Calculated properties

gaseous AlCl(hmds), name: (bis(trimethylsilyl)amido)chloroaluminium
functional: ωB97M-V//ωB97X-D3(BJ)
remark: not checked against measurements
adiabatic electron affinity (AEA): 2.01 eV

InP [F-43m], Mn on In's site at the In core of the 90° Shockley partial, Burgers vector 1/6⟨112⟩, line along ⟨110⟩, glide plane (111), core structure: glide set, with the double-period reconstruction, one defect per 16.7 Å of line
functional: r2SCAN
remark: this method missed its lab check in Si; includes the potential of a charged line, which depends on the cell
binding energy of the defect to the dislocation, positive for attraction, Fermi level 64% of the way from VBM to CBM, charge state +1 at the core vs -1 in the bulk: 0.30 eV
defect–dislocation binding energy for q = +1, positive for attraction: 1.46 eV
defect–dislocation binding energy for q = -1, positive for attraction: -0.26 eV

monoclinic ZrO2 [P21/c], Rh on Zr's site, charge -3, atom: Zr with 7 O at 2.07 to 2.32 Å and 1 Rh at 2.72 Å, 2.7 Å from the defect
functional: r2SCAN ΔSCF
remark: such values missed their lab check, which had only other elements
Zr 3d XPS chemical shift relative to the defect-free host: -1.06 eV
initial-state Zr 3d binding-energy shift with respect to the pristine crystal: -0.71 eV
final-state relaxation contribution to the Zr 3d BE shift from the perfect-lattice value: -0.35 eV

gas-phase reaction Hf(CH3O)3(NH2) + NH3 → Hf(CH3O)2(NH2)2 + CH3OH
functional: r2SCAN-D4//ωB97X-D3(BJ)
remark: the same calculation in ωB97M-V missed its lab check on transition metals' reaction enthalpies
reaction enthalpy ΔHr (298 K): 74.4 kJ/mol

trivalent silicon center (three Si-Si back bonds) plus added chlorine near the (001) Si/Si2N2O boundary, 1.0 Å into the Si from interface 2
functional: r2SCAN
remark: one site in one model; the site was built around H, so may be tight; a lower structure may be missing; not checked against measurements
Eb(Cl) at constant q = 0 (vs. free Cl atom, Eb > 0 means bound): 2.69 eV
binding energy relative to an isolated Cl atom with the Fermi level at the Si valence band maximum (positive = bound): 2.69 eV
BE relative to gas-phase atomic Cl (EF = (EC + EV)/2 of Si, positive = favorable binding): 2.69 eV
chlorine binding energy referenced to the free atom for a Fermi level at the silicon conduction band edge (positive when bound): 2.60 eV

subsurface hydrogen occupying an interstitial position in Mo(100), 1.3 H atoms/nm², most stable site 2.15 to 4.3 Å deep
functional: rev-vdW-DF2
frozen-host frequency of the lowest-lying of the three vibrational modes of the hydrogen atom: 1015 cm^-1
frequency ν of the second stiffest of the three localized H modes with the host held fixed: 1412 cm^-1
H vibrational frequency (highest of three modes, frozen lattice): 1594 cm^-1

hydroxylated anatase TiO2(001), with 4.7 terminal OH per nm², Hf atom (bonded to 3 N and 5 C) of intact adsorbed HfCp(NMe2)3, coverage 0.78 per nm²
functional: HSE06 ΔSCF on r2SCAN+rVV10 geometries
remark: its lab check passed, but had no case like this; the real surface's full reconstruction is left out; its calibration, in a metal, may not carry over; at best metastable, as a reacted form is lower; less sure for a transition metal in a compound
BE(Hf 4f7/2) relative to E_vac of the surface prior to adsorption (single-line experimental calibration): 21.13 eV

the reaction HCO* → CH* + O* on Al-terminated NiAl(100)
functional: harmonic transition-state theory on RPBE//rev-vdW-DF2
decadic logarithm of the forward rate coefficient in s⁻¹ at 200 °C: 8.9
decadic logarithm of the forward rate coefficient in s⁻¹ at 300 °C: 9.7
decadic logarithm of the forward rate coefficient in s⁻¹ at 400 °C: 10.2
log10 of the reverse reaction rate per site in s⁻¹ at unit coverages and 300 °C: -0.9

amorphous InGaZnO4 cooled from the melt at 3 K/ps, O atom (bonded to 2 In, 1 Ga and 1 Zn at 1.90 to 2.15 Å), defect-free, quenched sample 6
functional: LAK on r2SCAN geometries
remark: such values missed their lab check; a learned potential made the glass
¹⁷O NMR quadrupolar coupling parameter C_Q: -1.94 MHz

SiI2 adsorbed on N-precovered (14.8 nm⁻²) Si-terminated Mo3Si(110), 1.35 nm² cell
functional: optB88-vdW//rev-vdW-DF2
remark: the same calculation in rev-vdW-DF2 missed its lab check on clean surfaces; the surface itself rearranges; the layer rearranges into a lower form than its reference; the layer has a lower arrangement that the search missed; may include a further rebuilding of the surface
adsorption energy ΔE_ads (exothermic negative): -0.55 eV

rutile germania, iron on the germanium site (FeGe), charge -1, spin 5/2, about D2h symmetry, nucleus: O with 2 Ge at 1.84 to 1.85 Å and 1 Fe at 1.96 Å, 1.96 Å from the atom with the most spin, mean of 4 alike
functional: DD-PBE0 on HSE06 geometries
a_iso(¹⁷O): -13.3 MHz
uniaxial hyperfine constant b of the oxygen-17 nucleus (A∥ = a + 2b): -2.54 MHz
Voronoi spin population of the atom: 0.108 electrons

gallium zinc oxide (amorphous, 1 Ga per 1 Zn), O atom (bonded to 1 Ga and 2 Zn; 3.40 Å from the defect) (the lower in coupling of 2 such) at an O vacancy holding one H (charge -1; as H on metal; the missing O was bonded to 1 Ga and 3 Zn; nearest metals Zn at 1.7 Å, Ga at 1.7 Å, Zn at 1.8 Å, Zn at 2.1 Å and Zn at 3.7 Å)
functional: LAK on r2SCAN geometries
remark: such values missed their lab check; a learned potential made the glass; it may ionize in a larger cell; metals trap two of the electrons
¹⁷O NMR quadrupolar coupling parameter C_Q: 4.55 MHz

gallium zinc oxide (amorphous, 5 Ga per 1 Zn), O atom (bonded to 2 Ga and 1 Zn; 2.97 Å from the defect) at interstitial H (charge -1; as a hydroxyl; nearest metals Ga at 2.4 Å, Ga at 2.5 Å, Ga at 2.6 Å, Ga at 2.6 Å and Ga at 2.9 Å)
functional: LAK on r2SCAN geometries
remark: such values missed their lab check; a learned potential made the glass; metals trap two of the electrons; includes a lasting rearrangement of the glass
¹⁷O NMR quadrupolar coupling parameter C_Q: 5.16 MHz

shorted FeCAP made of (001)-oriented Pca21 Hf0.5Zr0.5O2 and (111)-oriented, titanium-terminated TiN electrodes, 8 cation planes thick, ordered alloy, rock-salt TiN strained to fit the film, abrupt single-domain model, polarization counted from cubic fluorite, with 1/6 O added for each outermost cation at its top interface, at the top electrode
functional: TASK on r2SCAN+rVV10 geometries
remark: the same calculation in r2SCAN+rVV10 missed its lab check; sensitive to spin; includes any change in the interface's bonding
electron barrier with polarization pointing away from the electrode minus that with it pointing toward the electrode: 0.19 eV

a-InGaZnO (In:Ga:Zn = 1:1:2), O atom (bonded to 1 In, 1 Ga and 1 Zn; 2.98 Å from the defect) at interstitial H (charge -1; as H on metal; nearest metals Ga at 1.6 Å, In at 2.2 Å, Zn at 2.6 Å, Zn at 2.7 Å and Ga at 3.6 Å)
functional: r2SCAN
remark: such values missed their lab check; a learned potential made the glass; usually not the lowest form at this charge; includes a lasting rearrangement of the glass
¹⁷O NMR quadrupolar coupling parameter C_Q: 5.83 MHz
EFG tensor asymmetry: 0.63

ferroelectric t-PbTiO3(001) (P4mm) between (001)-oriented rhodium plates with no voltage across them, 16 cation planes thick, ending in TiO2 below and PbO above, fcc Rh strained to fit the film, abrupt single-domain model, polarized toward the top interface, at the interface that the polarization points away from
functional: r2SCAN+rVV10
remark: not checked against measurements
distance between the film's outermost cation plane and the first electrode plane: 2.33 angstrom
buckling of the first electrode layer: 0.00 angstrom
net Bader charge on the half of the electrode adjacent to the interface: 2.10 e/nm²
average Bader charge per O atom in the film's outermost O layer: -1.11 e
height of the film's outermost O atom relative to its last cation plane: 0.32 angstrom

nitrogen vacancy (V_N) in the vicinity of the Al2O3/Al0.25Ga0.75N(0001) interface, 1.5 Å into the Al0.25Ga0.75N from interface 1, the Ga face, (0001), of Al0.25Ga0.75N against Al2O3
functional: HISS
remark: one site in one model; the defect moves or rebonds away from this site; includes a wider rearrangement of the stack; an unsure charge correction; the same calculation in HSE06 missed its lab check
+3/+1 trap level above the Al0.25Ga0.75N valence band edge: 2.87 eV

Pca2_1 Hf0.5Zr0.5O2(111) ferroelectric capacitor with Ir(111) electrodes under short-circuit boundary conditions, 6 cation planes thick, ordered alloy, fcc Ir strained to fit the film, abrupt single-domain model, polarization counted from cubic fluorite, with 1/2 O removed for each outermost cation at its top interface, polarized away from the top interface, planes counted from the interface that the polarization points away from
functional: r2SCAN+rVV10
remark: not checked against measurements
layer-resolved density of states at EF for cation layer 1: 0.082 per eV per cation
layer-resolved density of states at EF for cation layer 2: 0.0039 per eV per cation
layer-resolved density of states at EF for cation layer 3: 0.00022 per eV per cation
layer-resolved density of states at EF for cation layer 4: 0.00019 per eV per cation
layer-resolved density of states at EF for cation layer 5: 0.0041 per eV per cation
layer-resolved density of states at EF for cation layer 6: 0.064 per eV per cation

the reaction Ru(acac)2(CO)2* → Ru(acac)(CO)2* + acac* on Al/Ru-terminated RuAl(110), acac: acetylacetonate
functional: rev-vdW-DF2
remark: DFT didn't follow the whole path
d(Ru–O) at the transition state for the bond being cleaved: 2.59 angstrom
absolute value of the transition-state imaginary frequency, frozen slab: 76 cm^-1
net QTAIM charge on the adsorbate in the transition state: -2.75 e
ZPE difference between transition state and initial state: -0.02 eV

β-Ga2O3 [C2/m], Al on Ga's site next to Zr on Ga's site, charge +1, on the Ga site with 6 O at 1.94 to 2.07 Å
functional: r2SCAN
avg. Bader charge (2 Ga sites, 3.0 Å from defect center): 1.91 e
Bader charge of one O atom 3.2 Å from the defect center: -1.40 e
Bader charge of one O atom 3.3 Å from the defect center: -1.39 e
avg. Bader charge (2 O sites, 3.4 Å from defect center): -1.31 e
Bader charge of one O atom 3.6 Å from the defect center: -1.30 e
Bader charge of one Ga atom 4.1 Å from the defect center: 2.00 e

amorphous In-Zn oxide (In:Zn = 5:1), In atom (bonded to 6 O; 3.46 Å from the defect) at an O vacancy holding one H (charge +1; as H on metal; the missing O was bonded to 4 In; nearest metals In at 2.0 Å, In at 2.3 Å, In at 2.5 Å, In at 2.9 Å and Zn at 3.4 Å)
functional: r2SCAN
remark: such values missed their lab check, which had only other elements; a learned potential made the glass
C_Q(¹¹⁵In): -135 MHz
EFG tensor asymmetry: 0.70

ferroelectric orthorhombic hafnia, strontium-tantalum pair (SrHf–TaHf), charge -2, spin 1/2, about C1 symmetry, nucleus: Sr with 8 O at 2.27 to 3.05 Å, part of the defect, 3.7 Å from the atom with the most spin
functional: r2SCAN on HSE06 geometries
remark: the electron may be partly the host's own; the isotropic part lacks core polarization
isotropic HFC of ⁸⁷Sr: -0.08 MHz
dipolar hyperfine coupling constant T of ⁸⁷Sr (A∥ = a_iso + 2T): -0.09 MHz

an extra W atom in hydrogenated amorphous silicon carbonitride (SiCN:H) with 21% H, charge +1, mean over cells' lowest sites
functional: r2SCAN
remark: the glass is a bond-switching model; the guest binds to a flaw of the glass in some cells
Bader partial charge of tungsten: 1.80 e
net magnetic moment (spin): 1 μ_B

niobium monocarbide [Fm-3m, No. 225], nickel diffusion via vacancies, on C's site, paired with a vacancy of C
functional: optB86b-vdW on r2SCAN geometries
remark: not checked against measurements
impurity–vacancy binding energy (positive if attractive): -0.05 eV